Computed values

With hybrid DFT (HSE06), we obtain for SnHfO3 (Pbam) a high-frequency dielectric constant of 5.15, a lowest optical phonon frequency at Γ of 35 1/cm and a highest zone-centre vibrational frequency including the LO shift of 802 1/cm. Calculations on In31IrSb32 (P-43m) with r2SCAN+rVV10 yield a crystal density of 5.77 g/cc, a decomposition energy ΔEd (compound minus competing phases) of 39 meV/atom, a cohesive energy of 2.97 eV/atom and a DOS at EF of 0.09 per eV per atom. Calculations on BiLaO3 (11-26) (R3c) with DFT (r2SCAN) yield a γ_surf of 0.71 J/m2. Calculations on PdYTm (001) (Pnma) with DFT (r2SCAN) (remark: on (001), C next to Tm and Y, H to Pd, Tm and Y) yield a r²SCAN co-adsorption energy of adjacent CH4 fragments of -0.80 eV.